Task: estimate the r2SCAN meta-GGA result for TiMn2Sb (110) [Fm-3m] (d_slab = 8.5 Å) (remark: doubtful).
Answer: work function 4.3 eV

Task: estimate the HSE06 hybrid DFT result for BaRhGe3 (100) [I4mm] (d_slab = 4.5 Å).
Answer: work function 3.5 eV

Task: estimate the r2SCAN meta-GGA result for Zr2Ti2N3 (001) [C2/m] (d_slab = 15.3 Å).
Answer: work function 3.5 eV

Q: What does DFT-LDA give for CaMg5Se6 (010) [C2/m] (d_slab = 5.9 Å)?
A: The work function is 4.6 eV.

Task: estimate the r2SCAN meta-GGA result for Sc3AgIn2 (110) [P4/mmm] (d_slab = 4.7 Å).
Answer: work function 3.7 eV

Q: What does HSE06 hybrid DFT give for La8AuZn2 (010) [C2/m] (d_slab = 7.8 Å)?
A: The work function is 3.0 eV.

Task: estimate the HSE06 hybrid DFT result for CaRhSb2 (100) [P4/nmm] (d_slab = 8.6 Å).
Answer: work function 3.9 eV

Task: estimate the MS1 result for CaAuInGa (110) [Cmc21] (d_slab = 8.3 Å).
Answer: work function 3.0 eV

Task: estimate the TM result for CaYPt2 (110) [Fm-3m] (d_slab = 4.9 Å).
Answer: work function 2.9 eV

Q: What does r2SCAN meta-GGA give for a (010) film of Ti2GaGe3 (approximately 11 Å thick, indexed in the ordered unit cell, with Nb on the outermost Ti sites)?
A: The work function is 4.6 eV.

Q: What does DFT-LDA give for the (100) surface of MgIrZn2 [I-4m2] (5.6 Å film)?
A: The work function is 4.0 eV.

Q: What does HSEsol give for the (10-10) surface plane of BaIrO3 (barium iridium trioxide) [P63mc] (d_slab = 19.8 Å)?
A: The work function is 3.5 eV.

Q: What does DFT (PBEsol) give for TaW4 (100) [I4/m] (d_slab = 17.8 Å)?
A: The work function is 4.5 eV.

Task: estimate the r2SCAN meta-GGA result for Ca2ZnN2 (100) [I4/mmm] (d_slab = 7.1 Å).
Answer: work function 2.5 eV

Q: What does PBEsol+D3(BJ) give for Ba3Sn2 (100) [P43212] (d_slab = 13.1 Å)?
A: The work function is 2.7 eV.

Q: What does HSE06 hybrid DFT give for a (001) film of Nb2Cu (≈9 Å thick, Nb → Cr substitution at the outermost Nb sites) (remark: doubtful)?
A: The work function is 4.3 eV.